First-principles data

- I1 Li1 Mg2 O6 [R3]: DFT (PBE) magnetic moment 0.00 μB per atom
- Ga1 Li2 Na1 P2 [I-42d]: r2SCAN+rVV10 magnetic moment 0.00 μB per atom
- Cs5S2Cl [Pna21]: r2SCAN+rVV10 magnetic moment 0.00 μB per atom
- Ga1 Si2 Te1 [P-3m1]: DFT (PBE) magnetic moment 0.00 μB per atom
- vacancy-ordered double perovskite Tl2HfCl6: DFT (PBE) magnetic moment 0.00 μB per atom
- CsKHfTe3 [Cmcm]: DFT (PBE) magnetic moment 0.00 μB per atom
- B1 Be4 Co3 Ni2 [P4/mmm]: r2SCAN meta-GGA magnetic moment 0.00 μB per atom
- Ag2 Li2 Na2 S3 [Cmcm]: DFT (PBE) magnetic moment 0.00 μB per atom